DFT results

Within PBEsol, PbSn5SeS5 [P1] (remark: doubtful: the cell and its end members may not have kept one structure) is found to have a mixing enthalpy with respect to C2/m PbSn5Se6 and C2/m PbSn5S6 of 3.093 meV per atom.